Calculated properties

Task: estimate the r²SCAN+rVV10 result for Rb2AuNbS4 in P21/m.
Answer: cell volume per atom 29 Å3/atom

Q: What does r²SCAN+rVV10 give for AgInGeSe4 in I-4?
A: The ΔH<sub>f</sub> is -0.4 eV atom⁻¹.

Q: What does r2SCAN give for MnKSe<sub>2</sub> in I-4m2, #119?
A: The ΔH<sub>f</sub> is -1.0 eV atom⁻¹.

Task: estimate the r2SCAN result for AgAu in P4/nmm.
Answer: net spin moment 0.0 μ_B/atom

Q: What does r2SCAN give for DyTlLi<sub>2</sub>O<sub>4</sub> in I-4m2, #119 (remark: 4f levels left out)?
A: The calculated energy gap is 1.0 eV.

Q: What does r2SCAN give for TiSn2O6 in Cm?
A: The density ρ is 5.72 g/cm3, the E<sub>compound</sub> − E<sub>competing</sub> phases is 87 meV per atom and the atomisation energy per atom is 5.41 eV atom⁻¹.

Q: What does r2SCAN give for PtCsH in Cmcm, #63?
A: The net spin moment is 0.0 μ_B/atom.

Q: What does r2SCAN give for SnNiPa in F-43m, #216?
A: The net spin moment is 0.3 μ_B/atom.

Task: estimate the r²SCAN, from the optical spectrum result for Tl<sub>5</sub>MgCa<sub>4</sub> in P4/mmm, #123.
Answer: plasma frequency of the conduction electrons 6.23 eV

Task: estimate the r²SCAN+rVV10 result for Ga<sub>4</sub>P<sub>4</sub>Se<sub>3</sub>S<sub>13</sub> in P1, #1.
Answer: density ρ 3.05 g/cm3 and atomisation energy per atom 3.58 eV atom⁻¹

Task: estimate the PBEsol result for Cd<sub>12</sub>Si<sub>23</sub>C<sub>23</sub> in P3m1, #156.
Answer: density ρ 5.20 g/cm3 and electronic density of states at the Fermi level N(E<sub>F</sub>) 0.07 per eV per atom

Q: What does r2SCAN give for SrNbO3 in P4/mbm?
A: The density ρ is 5.80 g/cm3, the E<sub>compound</sub> − E<sub>competing</sub> phases is 0 meV per atom, the atomisation energy per atom is 6.45 eV atom⁻¹ and the electronic density of states at the Fermi level N(E<sub>F</sub>) is 0.25 per eV per atom.

Task: estimate the r2SCAN result for ZnBe<sub>2</sub>P<sub>2</sub> in R3m, #160.
Answer: cell volume per atom 15 Å3/atom

Q: What does PBEsol give for LiMgAuIn in F-43m (wavelength: 633, thickness: 10)?
A: The reflectance contrast between polarisations at 633 nm is 0 points.

Task: estimate the r2SCAN result for alpha-TaBiO<sub>4</sub>.
Answer: net spin moment 0.0 μ_B/atom

Task: estimate the r2SCAN result for In2(BH4)Br in R3m.
Answer: ΔH<sub>f</sub> -0.2 eV atom⁻¹